Computed values

Y2Au3Ga4Al (C222), Zr substituting for Y, 1 in 6 by MS1 => density of electronic states g(E) within roughly 0.4 eV on either side of the Fermi level 0.344 states/eV per atom
A15 Nb₃Sn (Pm-3n), Pt_Nb defect, 1 out of 24 by DFT-HSE06 => density of electronic states g(E) within roughly 0.4 eV on either side of the Fermi level 0.724 states/eV per atom
trigonal TiCrN₂ (P-3m1), Mn_Cr defect (site 1 of 2), 1 out of 12 by TM (remark: not the ground state) => density of electronic states g(E) within roughly 0.4 eV on either side of the Fermi level 0.453 states/eV per atom, spin polarization ratio near the Fermi energy 25.15 %, total magnetic moment per cell 32.35 μ_B, largest atomic spin magnetic moment 3.356 μ_B
hexagonal Ta₄SnC₂As (P-6m2) by DFT-HSE06 => density of electronic states g(E) within roughly 0.4 eV on either side of the Fermi level 0.329 states/eV per atom